DFT results

r2SCAN meta-GGA gives P incorporated on the Al sublattice in chalcopyrite copper aluminum disulfide (1 out of 8) a unit-cell parameter a of 5.284 Å, a unit cell dimension c of 10.56 Å, a ⟨d⟩ from the doped site to its 4 NNs of 2.374 Å and a relative variation of the volume per atom of 0.525 %.

DFT-LDA predicts that Nb incorporated on the Ta sublattice in Ta₂Ru₅As [Pbam, No. 55] (1 out of 8) has an electronic density of states near the Fermi level (within about 0.4 eV) of 0.512 states/eV per atom.

r2SCAN meta-GGA predicts that Zr incorporated on the vanadium sublattice in MgCuVO₄ [Cmcm, No. 63] (1 out of 4) has a net spin magnetisation per cell of 1 μB and a highest spin moment of any atom of 0.258 μB.

MACE-MPA-0 (machine-learned potential) gives Y₃Cu₂ [Cmmm, No. 65] an E_form of -0.18 eV per atom.